When Ag1 Al5 Cu2 Ni2 (space group C2/m) (+2.4% biaxial strain in the (010) plane, other dimensions held) is calculated with DFT (PBEsol) (remark: doubtful), the strain energy is 13.60 meV/atom.
We ran DFT (r2SCAN) on V3Se4 (space group P-1) (+0.75% uniaxial strain along [001]) (remark: doubtful: it relaxed to a cell whose proportions differ from the given one's by over 8%) and found that its total magnetic moment per atom is 0.6 μB/atom.
When Fe3GeO4 (space group I-42m) (at 6 GPa) is calculated with DFT (LDA) (remark: not the ground state), the total magnetic moment per atom is 1.5 μB/atom.
When Ge4S2SeTe (space group R3m) is calculated with DFT (r2SCAN), the harmonic average of the effective mass of holes over crystal directions is 0.486 m_e.
We ran DFT (LDA) on BaSrCo4P8 (space group P4/mmm) and found that its theoretical bandgap is 0.0 eV.
We ran EAM (force field) on Co1 Fe1 (space group C2/m) (+1.5% biaxial strain in the (001) plane) (remark: doubtful: this method may have relaxed the cell to another structure than the given one) and found that its strain energy is -6.881 meV/atom and its avg. in-plane stress (+ = tension) is -3.859 GPa.
When Hf1 N1 Zr2 (space group Immm) is calculated with SCAN, the N(E) within ~0.2 eV of EF is 0.521 states/eV per atom and the Fermi-surface average of vF is 3.870 10⁵ m/s.
When As2 Bi1 Sn4 (space group P1) is calculated with hybrid DFT (HSE06), the N(E) within ~0.4 eV of EF is 0.127 states/eV per atom.